Relaxed structures from a DFT study of interstitial Zr at the 90° Shockley partial in Si (Fd-3m)

They can include metastable forms and reference structures, such as a clean host or a free molecule. Learned potentials proposed many of the starting structures, and made any amorphous part.

The defect in the dipole's cell (Si576Zr, charge +1, net moment 1 μB), relaxed in r2SCAN:
577
Lattice="18.8433 -18.9121 -0.0004 21.0148 18.9121 -0.0003 0 0 15.3992" pbc="T T T"
Si 16.456 -12.992 0.04
Si 23.084 -12.989 0.045
Si 18.672 -12.203 0.036
Si 25.256 -12.154 0.04
Si 11.937 -9.823 0.027
Si 7.476 -6.648 0.048
Si 9.707 -5.784 0.044
Zr 30.461 1.006 0.034
Si 30.657 3.585 0.032
Si 30.716 5.948 0.027
Si 32.98 6.696 0.038
Si 26.248 9.072 0.002
Si 28.489 9.866 0.029
Si 15.187 12.139 0.027
Si 21.758 12.211 0.032
Si 17.356 12.982 0.031
Si 23.971 13.002 0.043
Si 21.006 -16.151 0.094
Si 16.561 -15.351 0.076
Si 9.698 -3.369 0.066
Si 31.925 -3.24 0.055
Si 5.071 -2.745 0.102
Si 31.824 -0.996 0.148
Si 35.366 2.743 0.083
Si 8.644 2.897 0.129
Si 4.339 3.57 0.098
Si 17.266 15.332 0.077
Si 23.876 15.361 0.083
Si 19.435 16.155 0.084
Si 37.967 -0.398 0.167
Si 2.483 0.405 0.181
Si 35.711 0.391 0.212
Si 4.74 -0.391 0.254
Si 9.09 0.619 0.531
Si 11.358 0.626 1.426
Si 28.983 -0.47 1.742
Si 15.739 -0.398 1.698
Si 26.476 -3.562 1.845
Si 13.151 -3.473 1.826
Si 19.898 -3.547 1.839
Si 28.685 -2.805 1.841
Si 15.451 -2.744 1.825
Si 22.133 -2.74 1.839
Si 22.373 -0.387 1.787
Si 18 0.389 1.766
Si 24.618 0.419 1.776
Si 18.277 2.737 1.824
Si 11.772 2.908 1.787
Si 20.51 3.548 1.841
Si 13.986 3.592 1.808
Si 14.05 5.93 1.847
Si 15.29 -9.846 1.926
Si 21.951 -9.841 1.922
Si 28.519 -9.802 1.873
Si 17.524 -9.061 1.918
Si 24.148 -9.03 1.915
Si 30.736 -6.795 1.872
Si 17.558 -6.697 1.879
Si 24.173 -6.684 1.881
Si 13.088 -5.853 1.879
Si 19.792 -5.907 1.875
Si 26.382 -5.907 1.864
Si 24.919 2.766 1.858
Si 27.197 3.539 1.912
Si 20.624 5.907 1.874
Si 27.307 5.906 1.906
Si 16.259 6.688 1.869
Si 22.855 6.705 1.887
Si 9.684 6.795 1.865
Si 16.288 9.028 1.907
Si 22.896 9.067 1.919
Si 11.902 9.801 1.87
Si 18.48 9.843 1.916
Si 25.125 9.857 1.933
Si 17.695 -16.146 2.01
Si 19.891 -15.348 2.011
Si 13.077 -13.031 1.972
Si 19.787 -12.993 1.967
Si 15.311 -12.221 1.958
Si 21.985 -12.196 1.963
Si 10.815 -9.018 1.957
Si 10.829 -6.614 1.958
Si 32.937 -6.057 1.98
Si 6.32 -5.882 1.979
Si 6.249 -3.51 2.015
Si 35.008 -2.772 2.004
Si 8.47 -2.647 2.027
Si 31.914 2.637 2.009
Si 5.436 2.769 2.033
Si 34.159 3.498 1.978
Si 7.564 3.66 2.041
Si 7.505 5.992 1.971
Si 29.572 6.654 1.979
Si 29.604 9.056 1.961
Si 18.45 12.197 1.955
Si 25.108 12.225 1.964
Si 20.645 12.998 1.963
Si 20.544 15.354 2.004
Si 22.738 16.152 2.015
Si 32.92 -3.74 2.08
Si 1.416 -0.401 2.099
Si 34.534 -0.433 2.095
Si 39.023 0.407 2.087
Si 32.165 0.249 2.235
Si 5.807 0.423 2.202
Si 8.087 -0.31 2.389
Si 12.374 -0.305 3.422
Si 14.667 0.402 3.599
Si 27.841 0.354 3.593
Si 12.029 -2.646 3.743
Si 19.067 -0.407 3.703
Si 25.62 -0.397 3.708
Si 21.313 0.408 3.723
Si 14.992 2.746 3.726
Si 10.77 3.756 3.738
Si 18.635 -9.849 3.847
Si 25.224 -9.826 3.844
Si 14.167 -9.053 3.847
Si 20.85 -9.055 3.841
Si 27.421 -9.053 3.801
Si 14.198 -6.671 3.808
Si 20.88 -6.698 3.806
Si 27.423 -6.734 3.789
Si 29.641 -6.06 3.785
Si 16.453 -5.907 3.799
Si 23.094 -5.894 3.801
Si 29.642 -3.756 3.761
Si 16.551 -3.544 3.757
Si 23.193 -3.54 3.768
Si 18.813 -2.758 3.762
Si 25.411 -2.75 3.755
Si 28.332 2.671 3.799
Si 21.583 2.759 3.77
Si 17.215 3.529 3.753
Si 23.835 3.56 3.789
Si 17.323 5.883 3.79
Si 23.957 5.921 3.812
Si 10.776 6.06 3.778
Si 12.995 6.735 3.777
Si 19.535 6.693 3.803
Si 26.205 6.705 3.837
Si 13.001 9.054 3.798
Si 19.573 9.051 3.837
Si 15.208 9.798 3.843
Si 21.786 9.85 3.849
Si 21.007 -16.152 3.942
Si 16.537 -15.36 3.919
Si 16.448 -12.999 3.889
Si 23.082 -12.992 3.894
Si 18.665 -12.209 3.885
Si 25.254 -12.159 3.889
Si 11.927 -9.853 3.877
Si 7.477 -6.646 3.9
Si 9.709 -5.783 3.896
Si 9.7 -3.368 3.916
Si 35.332 2.741 3.926
Si 30.684 3.355 3.915
Si 4.339 3.568 3.947
Si 30.709 5.784 3.889
Si 32.94 6.657 3.892
Si 26.247 9.079 3.859
Si 28.489 9.87 3.887
Si 15.19 12.123 3.896
Si 21.759 12.21 3.883
Si 17.348 12.992 3.881
Si 23.972 13.002 3.894
Si 17.255 15.348 3.929
Si 23.877 15.36 3.932
Si 19.428 16.158 3.931
Si 31.77 -2.903 3.952
Si 5.073 -2.746 3.952
Si 37.909 -0.402 3.989
Si 2.488 0.404 4.027
Si 35.623 0.381 4.022
Si 8.643 2.897 3.979
Si 4.744 -0.391 4.102
Si 31.255 -0.623 4.29
Si 9.091 0.62 4.379
Si 29.013 -0.612 5.332
Si 11.358 0.627 5.276
Si 15.74 -0.4 5.552
Si 18.001 0.386 5.625
Si 24.6 0.418 5.641
Si 11.771 2.909 5.637
Si 28.519 -9.799 5.723
Si 30.738 -6.791 5.719
Si 17.559 -6.696 5.73
Si 24.162 -6.697 5.73
Si 13.087 -5.856 5.729
Si 19.792 -5.906 5.727
Si 26.368 -5.929 5.71
Si 26.426 -3.592 5.684
Si 13.151 -3.475 5.676
Si 19.898 -3.548 5.693
Si 28.638 -2.903 5.662
Si 15.452 -2.745 5.677
Si 22.132 -2.74 5.692
Si 22.364 -0.387 5.658
Si 18.276 2.733 5.677
Si 24.942 2.76 5.704
Si 20.507 3.547 5.699
Si 27.238 3.512 5.722
Si 13.985 3.593 5.658
Si 14.049 5.931 5.699
Si 20.625 5.905 5.726
Si 16.26 6.682 5.721
Si 22.855 6.705 5.741
Si 9.684 6.798 5.715
Si 11.903 9.806 5.721
Si 13.087 -13.022 5.82
Si 19.783 -12.996 5.815
Si 15.314 -12.213 5.808
Si 21.981 -12.201 5.812
Si 15.293 -9.842 5.775
Si 21.945 -9.847 5.771
Si 17.525 -9.059 5.767
Si 10.814 -9.025 5.804
Si 24.141 -9.04 5.765
Si 10.829 -6.62 5.807
Si 32.92 -5.995 5.801
Si 6.321 -5.881 5.829
Si 34.167 3.517 5.844
Si 27.321 5.884 5.752
Si 7.506 5.993 5.821
Si 29.588 6.627 5.806
Si 16.29 9.021 5.759
Si 29.61 9.035 5.804
Si 22.897 9.067 5.771
Si 18.479 9.846 5.764
Si 25.125 9.86 5.787
Si 18.45 12.2 5.799
Si 25.109 12.228 5.815
Si 20.644 13.001 5.81
Si 20.545 15.357 5.849
Si 17.685 -16.147 5.851
Si 19.884 -15.352 5.855
Si 32.867 -3.661 5.858
Si 6.251 -3.509 5.864
Si 34.994 -2.767 5.857
Si 8.471 -2.646 5.876
Si 1.402 -0.4 5.931
Si 39 0.405 5.907
Si 31.945 2.648 5.857
Si 5.437 2.77 5.883
Si 7.565 3.662 5.891
Si 22.738 16.154 5.86
Si 34.6 -0.423 5.994
Si 5.812 0.425 6.049
Si 32.31 0.302 6.139
Si 8.089 -0.31 6.238
Si 12.37 -0.306 7.272
Si 28.044 0.314 7.351
Si 14.662 0.402 7.45
Si 25.747 -0.393 7.498
Si 27.425 -6.73 7.638
Si 29.644 -6.053 7.634
Si 29.651 -3.749 7.605
Si 16.554 -3.542 7.61
Si 23.205 -3.531 7.619
Si 18.817 -2.757 7.616
Si 25.426 -2.738 7.603
Si 12.027 -2.648 7.592
Si 19.071 -0.405 7.565
Si 21.319 0.407 7.589
Si 14.988 2.745 7.576
Si 28.385 2.662 7.615
Si 21.595 2.758 7.621
Si 17.212 3.524 7.603
Si 23.853 3.556 7.633
Si 10.769 3.758 7.588
Si 17.325 5.875 7.638
Si 10.776 6.063 7.629
Si 12.994 6.74 7.628
Si 12.999 9.061 7.65
Si 16.456 -12.99 7.737
Si 23.082 -12.992 7.743
Si 18.671 -12.202 7.734
Si 25.254 -12.158 7.739
Si 11.931 -9.848 7.727
Si 18.64 -9.843 7.697
Si 25.225 -9.825 7.694
Si 27.422 -9.05 7.651
Si 14.17 -9.049 7.696
Si 20.855 -9.05 7.692
Si 7.478 -6.652 7.747
Si 14.2 -6.668 7.659
Si 20.887 -6.692 7.656
Si 16.455 -5.905 7.651
Si 23.101 -5.887 7.651
Si 9.708 -5.786 7.744
Si 30.718 3.381 7.748
Si 30.717 5.797 7.737
Si 23.962 5.917 7.663
Si 19.534 6.694 7.652
Si 26.214 6.693 7.678
Si 32.947 6.665 7.739
Si 19.574 9.052 7.683
Si 26.251 9.07 7.707
Si 15.202 9.817 7.677
Si 21.786 9.852 7.697
Si 28.494 9.86 7.729
Si 15.18 12.149 7.713
Si 21.761 12.211 7.728
Si 17.349 12.991 7.726
Si 23.972 13.006 7.742
Si 21.002 -16.151 7.788
Si 16.554 -15.349 7.771
Si 9.699 -3.37 7.766
Si 31.786 -2.902 7.794
Si 5.074 -2.743 7.798
Si 37.958 -0.397 7.844
Si 35.359 2.754 7.776
Si 8.643 2.898 7.829
Si 4.336 3.568 7.795
Si 17.259 15.343 7.768
Si 23.88 15.364 7.778
Si 19.431 16.158 7.777
Si 4.741 -0.389 7.943
Si 2.485 0.406 7.861
Si 35.705 0.399 7.878
Si 31.326 -0.622 8.142
Si 9.089 0.621 8.23
Si 11.356 0.627 9.126
Si 29.095 -0.6 9.203
Si 15.735 -0.399 9.402
Si 26.448 -3.576 9.532
Si 13.15 -3.474 9.526
Si 19.911 -3.542 9.544
Si 28.665 -2.884 9.511
Si 15.45 -2.745 9.527
Si 22.15 -2.735 9.544
Si 22.434 -0.387 9.494
Si 17.994 0.388 9.476
Si 24.708 0.403 9.463
Si 18.275 2.736 9.526
Si 24.968 2.752 9.544
Si 11.77 2.908 9.487
Si 20.506 3.55 9.541
Si 27.266 3.493 9.546
Si 13.983 3.594 9.509
Si 14.048 5.932 9.548
Si 15.298 -9.836 9.625
Si 21.951 -9.842 9.621
Si 28.52 -9.795 9.574
Si 17.531 -9.054 9.618
Si 24.147 -9.033 9.615
Si 30.737 -6.777 9.574
Si 17.565 -6.691 9.58
Si 24.172 -6.689 9.58
Si 32.931 -6.012 9.64
Si 13.088 -5.855 9.579
Si 19.8 -5.901 9.577
Si 26.378 -5.916 9.561
Si 20.624 5.908 9.574
Si 27.333 5.872 9.591
Si 29.593 6.633 9.649
Si 16.26 6.682 9.561
Si 22.854 6.707 9.586
Si 9.684 6.8 9.566
Si 16.291 9.019 9.589
Si 22.896 9.069 9.619
Si 11.901 9.815 9.574
Si 18.481 9.843 9.61
Si 25.124 9.86 9.63
Si 18.455 12.196 9.641
Si 17.696 -16.141 9.704
Si 19.892 -15.346 9.708
Si 13.096 -13.014 9.666
Si 19.789 -12.991 9.665
Si 15.323 -12.207 9.657
Si 21.986 -12.196 9.662
Si 10.816 -9.022 9.652
Si 10.83 -6.618 9.657
Si 6.319 -5.879 9.674
Si 32.89 -3.686 9.685
Si 6.248 -3.508 9.712
Si 35.01 -2.773 9.699
Si 8.469 -2.646 9.725
Si 31.969 2.653 9.686
Si 5.434 2.77 9.732
Si 34.184 3.527 9.691
Si 7.563 3.663 9.74
Si 7.505 5.994 9.671
Si 29.611 9.039 9.654
Si 25.107 12.229 9.663
Si 20.649 12.999 9.656
Si 20.554 15.354 9.69
Si 22.745 16.155 9.707
Si 1.432 -0.397 9.781
Si 34.67 -0.422 9.824
Si 39.049 0.416 9.752
Si 32.404 0.315 9.942
Si 5.802 0.424 9.898
Si 8.082 -0.309 10.087
Si 12.368 -0.305 11.122
Si 28.136 0.318 11.266
Si 14.659 0.403 11.299
Si 12.026 -2.647 11.442
Si 19.083 -0.405 11.401
Si 25.815 -0.392 11.365
Si 21.339 0.406 11.412
Si 14.989 2.746 11.425
Si 10.768 3.756 11.438
Si 18.644 -9.839 11.547
Si 25.229 -9.818 11.545
Si 14.174 -9.046 11.545
Si 20.86 -9.045 11.542
Si 27.426 -9.041 11.502
Si 14.202 -6.665 11.508
Si 20.895 -6.687 11.506
Si 27.433 -6.718 11.49
Si 29.647 -6.024 11.493
Si 16.457 -5.903 11.499
Si 23.111 -5.88 11.502
Si 29.661 -3.711 11.471
Si 16.555 -3.541 11.457
Si 23.226 -3.524 11.472
Si 18.818 -2.755 11.462
Si 25.455 -2.731 11.46
Si 28.396 2.669 11.46
Si 21.593 2.758 11.459
Si 17.212 3.532 11.452
Si 23.848 3.553 11.46
Si 17.321 5.887 11.488
Si 23.961 5.916 11.504
Si 10.775 6.061 11.478
Si 12.993 6.74 11.478
Si 19.533 6.696 11.501
Si 26.212 6.694 11.51
Si 12.999 9.061 11.499
Si 19.572 9.053 11.533
Si 26.25 9.072 11.549
Si 15.213 9.789 11.516
Si 21.784 9.853 11.547
Si 15.203 12.109 11.536
Si 21.007 -16.149 11.641
Si 16.559 -15.345 11.626
Si 16.463 -12.985 11.586
Si 23.084 -12.988 11.594
Si 18.677 -12.198 11.585
Si 25.256 -12.153 11.59
Si 11.934 -9.843 11.575
Si 7.475 -6.643 11.594
Si 9.707 -5.782 11.592
Si 9.697 -3.368 11.615
Si 31.827 -2.931 11.618
Si 35.362 2.757 11.625
Si 30.726 3.384 11.575
Si 4.34 3.571 11.647
Si 30.727 5.804 11.58
Si 32.956 6.671 11.585
Si 28.488 9.873 11.57
Si 21.759 12.212 11.58
Si 17.361 12.98 11.571
Si 23.971 13.004 11.592
Si 17.281 15.332 11.603
Si 23.876 15.363 11.631
Si 19.449 16.155 11.62
Si 5.072 -2.745 11.65
Si 38.008 -0.395 11.681
Si 2.484 0.406 11.725
Si 35.777 0.412 11.694
Si 8.641 2.898 11.678
Si 4.74 -0.39 11.801
Si 31.442 -0.638 11.895
Si 9.085 0.62 12.08
Si 11.353 0.626 12.976
Si 29.28 -0.498 13.154
Si 15.739 -0.398 13.246
Si 22.414 -0.387 13.334
Si 18.001 0.39 13.314
Si 24.683 0.407 13.284
Si 11.77 2.908 13.336
Si 28.52 -9.797 13.423
Si 30.738 -6.774 13.424
Si 17.564 -6.691 13.429
Si 24.186 -6.674 13.431
Si 13.088 -5.852 13.427
Si 19.798 -5.902 13.425
Si 26.397 -5.891 13.414
Si 13.15 -3.472 13.375
Si 19.908 -3.543 13.391
Si 26.498 -3.543 13.39
Si 28.717 -2.79 13.388
Si 15.451 -2.743 13.374
Si 22.146 -2.736 13.387
Si 18.278 2.738 13.373
Si 24.936 2.757 13.381
Si 20.511 3.549 13.388
Si 27.217 3.512 13.352
Si 13.984 3.593 13.357
Si 14.049 5.931 13.396
Si 20.625 5.908 13.422
Si 27.316 5.888 13.435
Si 16.258 6.69 13.418
Si 22.855 6.705 13.432
Si 9.684 6.799 13.415
Si 11.9 9.817 13.424
Si 13.099 -13.01 13.514
Si 19.79 -12.99 13.516
Si 15.327 -12.206 13.507
Si 21.988 -12.192 13.513
Si 15.298 -9.835 13.475
Si 21.956 -9.836 13.472
Si 17.531 -9.054 13.467
Si 10.816 -9.017 13.499
Si 24.154 -9.022 13.465
Si 10.829 -6.613 13.505
Si 32.96 -6.082 13.464
Si 6.319 -5.881 13.527
Si 32.961 -3.775 13.462
Si 35.047 -2.792 13.538
Si 31.969 2.663 13.515
Si 7.506 5.994 13.521
Si 29.573 6.661 13.468
Si 16.287 9.03 13.452
Si 22.896 9.067 13.467
Si 29.604 9.061 13.495
Si 18.481 9.843 13.463
Si 25.125 9.857 13.479
Si 18.452 12.196 13.498
Si 25.107 12.226 13.512
Si 20.646 13 13.51
Si 20.546 15.356 13.549
Si 17.698 -16.143 13.556
Si 19.895 -15.346 13.559
Si 6.248 -3.509 13.564
Si 8.468 -2.646 13.576
Si 1.419 -0.398 13.645
Si 34.793 -0.427 13.643
Si 32.574 0.311 13.644
Si 39.027 0.409 13.629
Si 5.436 2.77 13.583
Si 34.194 3.527 13.559
Si 7.564 3.662 13.591
Si 22.74 16.154 13.563
Si 5.805 0.423 13.752
Si 8.084 -0.31 13.939
Si 12.371 -0.305 14.97
Si 14.664 0.402 15.146
Si 19.074 -0.403 15.246
Si 25.666 -0.414 15.235
Si 27.901 0.356 15.172
Si 27.432 -6.722 15.341
Si 29.645 -6.023 15.347
Si 16.457 -5.901 15.348
Si 29.663 -3.701 15.33
Si 16.554 -3.539 15.306
Si 23.205 -3.535 15.319
Si 18.816 -2.754 15.308
Si 25.437 -2.763 15.311
Si 12.027 -2.647 15.292
Si 21.324 0.409 15.255
Si 14.991 2.745 15.274
Si 21.592 2.76 15.311
Si 28.231 2.787 15.34
Si 17.214 3.53 15.301
Si 23.849 3.557 15.319
Si 10.77 3.756 15.287
Si 17.323 5.885 15.338
Si 10.777 6.061 15.327
Si 12.996 6.736 15.326
Si 13.002 9.057 15.345
Si 18.64 -9.843 15.397
Si 25.229 -9.819 15.394
Si 14.178 -9.039 15.396
Si 20.856 -9.05 15.391
Si 27.426 -9.045 15.351
Si 14.203 -6.66 15.358
Si 20.887 -6.693 15.355
Si 23.103 -5.889 15.351
Si 23.957 5.919 15.355
Si 19.535 6.694 15.351
Si 26.208 6.694 15.369
Si 19.573 9.052 15.385
Si 15.206 9.81 15.384
Si 21.785 9.851 15.397
